DFT results

When triclinic NiRhSe6 (space group P-1) is calculated with r²SCAN, the minimum Ni–Se interatomic distance is 2.29 angstrom, the first-neighbor distance r(Se–Se) is 2.29 angstrom and the minimum Rh–Se interatomic distance is 2.47 angstrom. When monoclinic Th3BSe2 (space group C2/m) is calculated with r2SCAN+rVV10, the minimum Th–B interatomic distance is 2.72 angstrom and the minimum Th–Se interatomic distance is 2.93 angstrom.